monoclinic (P21/c) ZrO2 with Ca on 6.25% of the cation sites and compensating vacancies on 3.12% of the O sites, stress-free, one quasi-random Zr30Ca2O62 cell / DFT-LDA (remark: not checked against measurements) / average high-frequency dielectric constant ε∞: 5.13
P21/c HfO₂ with 12.5% of the cations replaced by Tb, charge-balanced by O vacancies at 3.12% site concentration, stress-free, one quasi-random Hf28Tb4O62 cell / GGA-PBEsol (remark: not checked against measurements) / average high-frequency dielectric constant ε∞: 4.83
Hf₀.₅Zr₀.₅O₂ in the tetragonal P42/nmc structure with Y replacing 12.5% of the cations, charge-balanced by vacancies on 3.12% of the O sites, clamped to the polar phase's (001) plane at 0% biaxial strain, in its own lowest orientation, one quasi-random Hf14Zr14Y4O62 cell / GGA-PBEsol (remark: not checked against measurements; the tetragonal cell is distorted, and is tetragonal only on average) / average high-frequency dielectric constant ε∞: 5.16
monoclinic P21/c HfO₂ doped with 12.5% Te on the cation sites, stress-free, one quasi-random Hf28Te4O64 cell / GGA-PBEsol (remark: not checked against measurements) / average high-frequency dielectric constant ε∞: 5.27
polar orthorhombic (Pca21) ZrO2 with La on 6.25% of the cation sites, Gd on 6.25% of the cation sites and compensating vacancies on 3.12% of the O sites, stress-free, one quasi-random Zr28La2Gd2O62 cell / r2SCAN+rVV10 (remark: not checked against measurements; the polar phase is strongly distorted) / average high-frequency dielectric constant ε∞: 4.92
(Al, Ta) co-doped monoclinic ZrO₂ (P21/c) with 12.5% Al and 12.5% Ta on the cation sites, stress-free, one quasi-random Zr24Al4Ta4O64 cell / GGA-PBEsol (remark: not checked against measurements) / average high-frequency dielectric constant ε∞: 5.23
magnesium-doped Hf₀.₅Zr₀.₅O₂ in the polar Pca2_1 phase, Mg on 6.25% of cation sites with compensating V_O on 3.12% of O sites, stress-free, one quasi-random Hf15Zr15Mg2O62 cell / HSE (remark: not checked against measurements) / average high-frequency dielectric constant ε∞: 4.42
Sr-doped m-HfO₂ (P21/c, 6.25% cation substitution, 3.12% of O sites vacant for charge compensation, dopants filling successive cation planes normal to the polar-phase c axis), stress-free, Hf30Sr2O62 cell / r2SCAN+rVV10 (remark: not checked against measurements) / average high-frequency dielectric constant ε∞: 4.47
HfO₂ (polar orthorhombic, Pca2_1) co-doped with Al on 6.25% and Ce on 3.12% of cation sites, with charge-compensating vacancies on 1.56% of the O sublattice, stress-free, one quasi-random Hf29Al2CeO63 cell / GGA-PBEsol (remark: not checked against measurements) / average high-frequency dielectric constant ε∞: 5.15
ZrO₂ (polar orthorhombic, Pca2_1) co-doped with La on 3.12% and Y on 3.12% of cation sites, with charge-compensating vacancies on 1.56% of the O sublattice, stress-free, one quasi-random Zr30LaYO63 cell / HSE (remark: not checked against measurements) / average high-frequency dielectric constant ε∞: 4.63
Te-doped t-ZrO₂ (P42/nmc, 12.5% Te on cation sites), stress-free, one quasi-random Zr28Te4O64 cell / HSE (remark: not checked against measurements; the tetragonal cell is distorted, and is tetragonal only on average; the cell is held, and may deform if free) / average high-frequency dielectric constant ε∞: 4.77
tetragonal-phase HfO₂ with space group P42/nmc, clamped to the polar phase's (001) plane at -2% biaxial strain, in its own lowest orientation / r2SCAN+rVV10 (remark: not checked against measurements) / average high-frequency dielectric constant ε∞: 4.77
polar orthorhombic (Pca21) ZrO2 with Ti on 25% of the cation sites, stress-free, one quasi-random Zr24Ti8O64 cell / GGA-PBEsol (remark: not checked against measurements) / average high-frequency dielectric constant ε∞: 6.04
Ti-alloyed polar Pca2₁ HfO₂ with Ti on 3.12% of cation sites, stress-free, one quasi-random Hf31TiO64 cell / HSE (remark: not checked against measurements) / average high-frequency dielectric constant ε∞: 4.47
P21/c Hf₀.₅Zr₀.₅O₂ with 12.5% of the cations replaced by Lu, charge-balanced by O vacancies at 3.12% site concentration, stress-free, one quasi-random Hf14Zr14Lu4O62 cell / GGA-PBEsol (remark: not checked against measurements) / average high-frequency dielectric constant ε∞: 4.95
(Mg, Mo) co-doped monoclinic ZrO₂ (P21/c) with 3.12% Mg and 3.12% Mo on the cation sites, stress-free, one quasi-random Zr30MgMoO64 cell / HSE (remark: not checked against measurements) / average high-frequency dielectric constant ε∞: 4.55